When orthorhombic B3N3H12 [Pbcm, No. 57] is calculated with r2SCAN+rVV10, the electron effective mass along b is 0.76 m_0, the m_e* along c is 2.6 m_0 and the a-axis electron effective mass is 3.0 m_0. When rhombohedral LiVF3 (lithium vanadium fluoride) [R3c, No. 161] is calculated with r2SCAN+U, the electron band mass is 0.61 m_0. When orthorhombic SrAu2In5 intermetallic [Immm, No. 71] is calculated with DFT-r2SCAN, the unscreened free-electron (Drude) plasma energy is 4.88 eV, the lowest unscreened intraband plasma energy over electric-field directions is 4.46 eV, the energy of the lowest plasmon mode is 11.01 eV, the plasmonic FOM (−Re ε/Im ε) at 633 nm is 0.61, the solar-weighted absorptance of an optically thick sample is 29 % and the visible transmittance T_vis at a film thickness of 10 nm is 16 %. We ran DFT-r2SCAN on orthorhombic FeNiPt intermetallic [Amm2, No. 38] and found that its electron occupation of the 3d subshell per iron atom is 6.5, its mean energy of the filled iron 3d states measured from the Fermi level is -3.62 eV, its electron occupation of the 3d subshell per nickel atom is 8.8, its mean energy of the filled nickel 3d states measured from the Fermi level is -2.18 eV, its electron occupation of the 5d subshell per platinum atom is 9.1 and its mean energy of the filled platinum 5d states measured from the Fermi level is -3.99 eV. We ran DFT-HSE06 on triclinic C30H28Co2N6O10 [P-1, No. 2] and found that its calculated energy gap is 3.66 eV. When monoclinic C14H20N2S2 [P21/c, No. 14] is calculated with r2SCAN+rVV10, the E_above_hull is 125 meV per atom, the energy of cohesion is 4.57 eV atom⁻¹ and the ρ_calc is 1.36 g/cc. We ran DFT-r2SCAN on La2Ir4SnAs3 [P-4m2] and found that its electron occupation of the 5d subshell per lanthanum atom is 2.2, its mean energy of the filled lanthanum 5d states measured from the Fermi level is -2.91 eV, its electron occupation of the 4f subshell per lanthanum atom is 0.2, its mean energy of the filled lanthanum 4f states measured from the Fermi level is -2.03 eV, its electron occupation of the 5d subshell per iridium atom is 8.0 and its mean energy of the filled iridium 5d states measured from the Fermi level is -3.07 eV. We ran DFT-r2SCAN on the 121Sb Mössbauer spectrum of tetragonal Ni9In2Sb (nickel indium antimonide) [P4/mmm, No. 123] and found that its isomer shift at Sb nuclei (InSb standard) is 2.82 mm/s, its antimony nuclear quadrupole coupling e²Qq is -0.58 mm/s, its V_zz(Sb) is 1.32 ×10²¹ V/m² and its Sb-site field-gradient asymmetry parameter is 0.00. We ran DFT-HSE06 on orthorhombic NaBa3Y3Si6O20 [Ama2, No. 40] and found that its calculated E_g^dir is 6.55 eV and its calculated band gap in the presence of spin-orbit coupling is 6.48 eV. When monoclinic Ca2NiNb2O8 (calcium nickel niobium oxide) [C2/c, No. 15] is calculated with DFT-HSE06, the calculated E_g^dir is 4.74 eV. We ran DFT-r2SCAN on orthorhombic Cu3SbSe4 [Pmn21, No. 31] and found that its ΔH_f is -0.22 eV atom⁻¹. In experiments on Cu3SbSe4 (I-42m), the formation enthalpy is -178.6 kJ/mol (298 K, EMF). When tetragonal FeRh15Ir4 intermetallic [P4/mmm, No. 123] is calculated with DFT-r2SCAN, the DOS at E_F with SOC is 1.04 per eV per atom and the binding energy per atom relative to free atoms (SOC included) is 5.48 eV atom⁻¹.